DFT results

crystal	space group	method	result
tetragonal Al1 Sn1 Zr4	I422	r²SCAN	free-carrier plasma frequency 2.99 eV; vF,rms 3.11 ×10⁵ m/s; resistivity–mean free path product (ρλ) 18.3 ×10⁻¹⁶ Ω m²; plasma frequency along the direction where it is lowest 2.95 eV; highest plasma frequency ωp in any direction 3.06 eV; resistivity × MFP along the best axis 18.2 ×10⁻¹⁶ Ω m²
YPd4Si2	P42/mnm	r²SCAN	free-carrier plasma frequency 4.07 eV; vF,rms 4.94 ×10⁵ m/s; resistivity–mean free path product (ρλ) 15.9 ×10⁻¹⁶ Ω m²; plasma frequency along the direction where it is lowest 3.73 eV; highest plasma frequency ωp in any direction 4.68 eV; resistivity × MFP along the best axis 13.3 ×10⁻¹⁶ Ω m²
tetragonal Hf1 N1 Ti1 Zr2	P4/mmm	r²SCAN	free-carrier plasma frequency 2.96 eV; vF,rms 3.24 ×10⁵ m/s; resistivity–mean free path product (ρλ) 18.6 ×10⁻¹⁶ Ω m²; plasma frequency along the direction where it is lowest 2.87 eV; highest plasma frequency ωp in any direction 3.01 eV; resistivity × MFP along the best axis 18.2 ×10⁻¹⁶ Ω m²
Ca2Cu3Ga5	P-4m2	r²SCAN	free-carrier plasma frequency 5.29 eV; vF,rms 7.91 ×10⁵ m/s; resistivity–mean free path product (ρλ) 14.9 ×10⁻¹⁶ Ω m²; plasma frequency along the direction where it is lowest 2.70 eV; highest plasma frequency ωp in any direction 6.19 eV; resistivity × MFP along the best axis 11.1 ×10⁻¹⁶ Ω m²
orthorhombic Hf5 Ir6 Mg1	Immm	r²SCAN	free-carrier plasma frequency 4.80 eV; vF,rms 5.64 ×10⁵ m/s; resistivity–mean free path product (ρλ) 12.9 ×10⁻¹⁶ Ω m²; plasma frequency along the direction where it is lowest 2.90 eV; highest plasma frequency ωp in any direction 7.21 eV; resistivity × MFP along the best axis 5.90 ×10⁻¹⁶ Ω m²
monoclinic B1 Co2 Nb1	P21/c	r²SCAN	free-carrier plasma frequency 1.25 eV; vF,rms 1.19 ×10⁵ m/s; resistivity–mean free path product (ρλ) 41.1 ×10⁻¹⁶ Ω m²; plasma frequency along the direction where it is lowest 1.17 eV; highest plasma frequency ωp in any direction 1.31 eV; resistivity × MFP along the best axis 37.3 ×10⁻¹⁶ Ω m²
tetragonal Pd2 Rh1 Zr1	P4/mmm	r²SCAN	free-carrier plasma frequency 4.37 eV; vF,rms 4.02 ×10⁵ m/s; resistivity–mean free path product (ρλ) 12.0 ×10⁻¹⁶ Ω m²; plasma frequency along the direction where it is lowest 4.11 eV; highest plasma frequency ωp in any direction 4.85 eV; resistivity × MFP along the best axis 9.17 ×10⁻¹⁶ Ω m²
cubic Ag1 La1 Pt1 Y1	F-43m	r²SCAN	free-carrier plasma frequency 4.65 eV; vF,rms 5.55 ×10⁵ m/s; resistivity–mean free path product (ρλ) 13.0 ×10⁻¹⁶ Ω m²